scandium trialuminide in No. 221, Zn diffusing by the vacancy mechanism, on the Al sublattice, in a pair with one Al vacancy | RPBE on r2SCAN geometries (remark: the same calculation in r2SCAN missed its lab check) | activation energy of diffusion at a fixed vacancy concentration: 0.96 eV
copper dialuminide in No. 140, Si diffusing by the vacancy mechanism, on the Al sublattice, in a pair with one Al vacancy | RPBE on r2SCAN geometries (remark: the same calculation in r2SCAN missed its lab check; an upper bound) | activation energy of diffusion at a fixed vacancy concentration: 0.64 eV
dititanium nitride in No. 136, Co diffusing by the vacancy mechanism, on the Ti sublattice, in a pair with one Ti vacancy | RPBE on r2SCAN geometries (remark: the same calculation in r2SCAN missed its lab check) | activation energy of diffusion at a fixed vacancy concentration: 1.71 eV
tantalum(III) nitride in No. 187, Co diffusing by the vacancy mechanism, on the N sublattice, in a pair with one N vacancy | optB86b-vdW on r2SCAN geometries (remark: the same calculation in r2SCAN missed its lab check; a lower path may be missing) | activation energy of diffusion at a fixed vacancy concentration: 2.01 eV
tungsten hemicarbide in No. 162, Si diffusing by the vacancy mechanism, on the W sublattice, in a pair with one W vacancy | PBEsol on r2SCAN geometries (remark: the same calculation in r2SCAN missed its lab check) | activation energy of diffusion at a fixed vacancy concentration: 1.98 eV
nickel monoaluminide in No. 221, Zn diffusing by the vacancy mechanism, on the Al sublattice, in a pair with one Al vacancy | RPBE on r2SCAN geometries (remark: the same calculation in r2SCAN missed its lab check; an upper bound) | activation energy of diffusion at a fixed vacancy concentration: 1.72 eV
hafnium(III) nitride in No. 225, Ni diffusing by the vacancy mechanism, on the Hf sublattice, in a pair with one Hf vacancy | RPBE on r2SCAN geometries (remark: the same calculation in r2SCAN missed its lab check) | activation energy of diffusion at a fixed vacancy concentration: 2.64 eV
zirconium(III) nitride in No. 225, Co diffusing by the vacancy mechanism, on the N sublattice, in a pair with one N vacancy | r2SCAN meta-GGA (remark: this method missed its lab check) | activation energy of diffusion at a fixed vacancy concentration: 2.96 eV
nickel monosilicide in No. 62, Cu diffusing by the vacancy mechanism, Ni sublattice, paired with V_Ni, lattice parameters b < a < c | PBEsol on r2SCAN geometries (remark: the same calculation in r2SCAN missed its lab check) | activation energy of diffusion at a fixed vacancy concentration: 2.40 eV
tungsten monocarbide in No. 187, Cu diffusing by the vacancy mechanism, on the C sublattice, in a pair with one C vacancy | r2SCAN meta-GGA (remark: this method missed its lab check) | activation energy of diffusion at a fixed vacancy concentration: 2.54 eV
titanium trialuminide in No. 139, In diffusing by the vacancy mechanism, on the Al sublattice, in a pair with one Al vacancy | PBEsol on r2SCAN geometries (remark: the same calculation in r2SCAN missed its lab check; an upper bound) | activation energy of diffusion at a fixed vacancy concentration: 0.61 eV
molybdenum monocarbide in No. 187, Al diffusing by the vacancy mechanism, on the C sublattice, in a pair with one C vacancy | PBEsol on r2SCAN geometries (remark: the same calculation in r2SCAN missed its lab check; an upper bound) | activation energy of diffusion at a fixed vacancy concentration: 1.90 eV
TaC in Fm-3m, Ge migration by the vacancy mechanism, on C's site, paired with a vacancy of C | PBEsol on r2SCAN geometries (remark: the same calculation in r2SCAN missed its lab check) | activation energy of diffusion at a fixed vacancy concentration: 3.66 eV
titanium disilicide in No. 70, Fe diffusing by the vacancy mechanism, occupying the Ti lattice site, associated with a missing Ti atom, lattice constants in the order c > b > a | RPBE on r2SCAN geometries (remark: the same calculation in r2SCAN missed its lab check; an upper bound; a lower path may be missing) | activation energy of diffusion at a fixed vacancy concentration: 3.27 eV
titanium(IV) carbide in No. 225, Ni diffusing by the vacancy mechanism, on the C sublattice, in a pair with one C vacancy | RPBE on r2SCAN geometries (remark: the same calculation in r2SCAN missed its lab check) | activation energy of diffusion at a fixed vacancy concentration: 1.92 eV
vanadium(III) nitride in No. 187, Ru diffusing by the vacancy mechanism, on the N sublattice, in a pair with one N vacancy | r2SCAN meta-GGA (remark: this method missed its lab check; an upper bound; a lower path may be missing) | activation energy of diffusion at a fixed vacancy concentration: 2.20 eV